{"formula": "tetragonal BiOBr(001) with a fcc Pt(100) overlayer", "xc": "r2SCAN+rVV10", "remark": "this method failed a lab check: work of separation", "work of separation [J/m^2]": 0.687}
{"formula": "cubic Ge(100) with a cubic NaCl(100) overlayer", "xc": "r2SCAN+rVV10", "work of separation [J/m^2]": 0.374, "shortest film–substrate distance [angstrom]": 2.91, "interfacial dipole [eV]": -1.59}
{"formula": "cubic PbTe(100) with a TiO2(100) [P4_2/mnm] overlayer", "xc": "r2SCAN+rVV10", "work of separation [J/m^2]": 0.444, "shortest film–substrate distance [angstrom]": 2.61, "interfacial dipole [eV]": 0.398}
{"formula": "hexagonal MoSe2(0001) with a cubic InP(110) overlayer", "xc": "r2SCAN+rVV10", "work of separation [J/m^2]": 0.273, "shortest film–substrate distance [angstrom]": 3.36, "interfacial dipole [eV]": 0.0470}
{"formula": "tetragonal CuAlS2(101) with a rhombohedral BaSnF6(11-20) overlayer", "xc": "r2SCAN+rVV10", "work of separation [J/m^2]": 0.739, "shortest film–substrate distance [angstrom]": 1.70, "interfacial dipole [eV]": -1.74}
{"formula": "cubic CdS(100) with a cubic KZnF3(100) overlayer, lattice match 2", "xc": "r2SCAN+rVV10", "work of separation [J/m^2]": 1.43, "shortest film–substrate distance [angstrom]": 2.23, "interfacial dipole [eV]": -1.87}
{"formula": "cubic SrTiO3(100) with a rock-salt NaI(100) overlayer", "xc": "r2SCAN+rVV10", "work of separation [J/m^2]": 0.407, "shortest film–substrate distance [angstrom]": 2.50, "interfacial dipole [eV]": 0.743}
{"formula": "thortveitite-type In2Si2O7(010) with a monoclinic Sc2Si2O7(010) overlayer, lattice match 2", "xc": "r2SCAN+rVV10", "work of separation [J/m^2]": 3.24, "shortest film–substrate distance [angstrom]": 2.08, "interfacial dipole [eV]": -0.564}
{"formula": "Cmcm InBr(010) on Pnma GeS(100)", "xc": "r2SCAN+rVV10", "work of separation [J/m^2]": 0.366, "shortest film–substrate distance [angstrom]": 3.37, "interfacial dipole [eV]": 0.0372}
{"formula": "Fm-3m Cu(100) on P21212 Pd7Se4(010)", "xc": "r2SCAN+rVV10", "work of separation [J/m^2]": 2.64, "shortest film–substrate distance [angstrom]": 2.48, "interfacial contact potential [eV]": -0.390}
{"formula": "trigonal MgBr2(0001) with a fcc Pt(111) overlayer", "xc": "r2SCAN+rVV10", "remark": "this method failed a lab check: work of separation", "work of separation [J/m^2]": 0.424}
{"formula": "tetragonal Ba3In2O6(001) with a cubic NaBr(100) overlayer", "xc": "r2SCAN+rVV10", "work of separation [J/m^2]": 0.780, "shortest film–substrate distance [angstrom]": 2.35, "interfacial dipole [eV]": 1.59}
{"formula": "tetragonal PdS(001) with a cubic BaS(100) overlayer", "xc": "r2SCAN+rVV10", "work of separation [J/m^2]": 0.924, "shortest film–substrate distance [angstrom]": 2.28, "interfacial dipole [eV]": -1.56}
{"formula": "tetragonal BaWO4(001) with a cubic KMgF3(100) overlayer", "xc": "r2SCAN+rVV10", "work of separation [J/m^2]": 0.911, "shortest film–substrate distance [angstrom]": 2.15, "interfacial dipole [eV]": 0.537}
{"formula": "Amm2 BaTiO3(100) on Aem2 Bi2TeO5(100)", "xc": "r2SCAN+rVV10", "work of separation [J/m^2]": 1.28, "shortest film–substrate distance [angstrom]": 2.08}
{"formula": "orthorhombic GeSe(100) with a tetragonal MgF2(101) overlayer, lattice match 2", "xc": "r2SCAN+rVV10", "work of separation [J/m^2]": 0.279, "shortest film–substrate distance [angstrom]": 2.80, "interfacial dipole [eV]": -0.346}
{"formula": "cubic SrO(100) with a D022 NbGa3(001) overlayer, lattice match 2", "xc": "r2SCAN+rVV10", "remark": "this method failed a lab check: work of separation", "work of separation [J/m^2]": 0.816}
{"formula": "interface between RuAl(110) and ζ-Fe2N-type W2C(101)", "xc": "r2SCAN+rVV10", "work of separation [J/m^2]": 4.07, "work of adhesion (capped at twice the metal surface energy) [J/m^2]": 4.07, "equilibrium wetting angle θ_eq [°]": 59.6, "interlayer distance at the interface [angstrom]": 1.94}
{"formula": "tetragonal HgCdTe2(100) [zincblende (110)] with a rock-salt KF(100) overlayer", "xc": "r2SCAN+rVV10", "work of separation [J/m^2]": 0.221, "shortest film–substrate distance [angstrom]": 2.27, "interfacial dipole [eV]": -1.44}
{"formula": "cubic GaN(111)A with an α-Ti3AlC2(0001) overlayer", "xc": "r2SCAN+rVV10", "remark": "this method failed a lab check: work of separation", "work of separation [J/m^2]": 4.75}
{"formula": "cubic Ge(111) with a MAX-phase Ti2AlN(0001) overlayer", "xc": "r2SCAN+rVV10", "remark": "this method failed a lab check: work of separation", "work of separation [J/m^2]": 3.29}
{"formula": "P63/mmc BN(0001) on P3121 Te(10-10)", "xc": "r2SCAN+rVV10", "work of separation [J/m^2]": 0.258, "shortest film–substrate distance [angstrom]": 3.49, "interfacial dipole [eV]": -0.189}
{"formula": "rhombohedral BaSnF6(11-20) with a cubic BaF2(111) overlayer", "xc": "r2SCAN+rVV10", "work of separation [J/m^2]": 0.413, "shortest film–substrate distance [angstrom]": 2.47, "interfacial dipole [eV]": -0.423}
{"formula": "rocksaline MgMoN2(0001) with a fcc Au(111) overlayer", "xc": "r2SCAN+rVV10", "remark": "this method failed a lab check: work of separation", "work of separation [J/m^2]": 2.16}